Simulation summary

InAl$_2$Sb$_3$ [C2, monoclinic] by hybrid DFT (HSE06) => lattice parameter along the a axis 14.05 Å, cell length b 6.290 Å, lattice constant c 8.897 Å, density 4.753 g/cm^3, mean nearest-neighbor separation 2.695 Å, β (conventional cell) 108.4 deg
B$_2$CS [I-42d, tetragonal], point defect $\mathrm{In_{B}}$, site fraction 1/32 by hybrid DFT (HSE06) => theoretical widest gap in the density of states around E$_F$ 2.031 eV, theoretical gap between the highest occupied and lowest unoccupied levels 2.031 eV
YScGa [Pnma, orthorhombic], (100) slab, 7.6 Å slab by DFT (LDA) (remark: doubtful: it includes the strain energy of another functional's geometry) => surface energy per unit area 1.45 J/m²
Ir$_2$AgZn$_9$ [P4/mmm, tetragonal] by DFT (r2SCAN) => density of states N(E) averaged over approximately E$_F$ ± 0.4 eV 0.278 states/eV per atom
MoCoGa [F-43m], (110) surface, 9.8 Å film by r²SCAN+rVV10 => WF 4.57 eV
Zr$_2$Zn$_3$ [P4/mbm, tetragonal], (100) slab, 12.9 Å slab by hybrid DFT (HSE06) => WF 3.23 eV
Ti$_3$TaW$_4$ [Cmm2, orthorhombic], (100) slab, 7.9 Å slab by r²SCAN+D3(BJ) => density of states N(E) averaged over approximately E$_F$ ± 0.2 eV 1.114 states/eV per atom
CaAl$_2$O$_4$ [P2$_1$/m, monoclinic], (010) slab, 3.8 Å slab by DFT (r2SCAN) => surface energy per unit area 1.05 J/m²
BaSr$_3$Ni$_2$Bi$_2$O$_{12}$ [P-4m2, tetragonal] by PET-OMAD-S (machine-learned potential) => highest phonon frequency at q = 0 for the cell used in the calculation 596.0 1/cm
Pd$_2$AsTe [P2$_1$/c, monoclinic] by HSE12 => density of states N(E) averaged over approximately E$_F$ ± 0.4 eV 0.343 states/eV per atom
AuHS [Aem2, orthorhombic], two-dimensional (2D) nanosheet, 3 ML by DFT (LDA) => E$_{vac}$ − E$_{CBM}$ 3.09 eV
TiAgCuAl$_9$ [P4mm, tetragonal], point defect $\mathrm{Sn_{Al}}$ (next to 8 Al, 2 Cu and 2 Ti), site fraction 1/36 by DFT (PBEsol) => energy of substitution 0.48 eV